r2SCAN on r2SCAN+rVV10 geometries gives an O atom (bonded to C, and to Si of the surface; O-C 1.20 Å, O-surface Si 1.95 Å) of intact adsorbed W(CO)6 on bare Si(100), with buckled dimers (p(2×2)) (coverage 0.85 per nm²) (remark: at best metastable, as a reacted form is lower; less sure, as electrons probably drifted into a level that the hole pulls down) a QTAIM charge of O in the presence of the core hole, including the hole's charge of -0.84 e and a Bader electrons gained by the adsorbate upon core-hole creation (overestimates the charge transfer) of 0.22.